Calculated properties

Compound	Space group	System	Method	Electronic DOS in a window of about ±0.2 eV centered on the Fermi energy [states/eV per atom]
LaZn4 (110)	Cmcm, No. 63	10.6 Å film	HSE06	0.511
CoPdAu2Sn4 (010)	C2/m, No. 12	10.3 Å film	r2SCAN	0.595